hydroxylated α-cristobalite SiO<sub>2</sub>(101) (single silanols, 4.9 OH/nm²), band of the O-H stretch of OH bonded to Si (one mode per cell) at the reacting site before the step O-SiMe3* + AlMe2(OiPr) → O-AlMe(OiPr)* + SiMe4 (earlier: SiMe3(NMe2) binds at O-H and loses NMe2 as HNMe2), simulation cell of 1.6 nm² | rev-vdW-DF2 (remark: such values missed their lab check in r2SCAN+rVV10) | harmonic normal-mode frequency 3653 cm^-1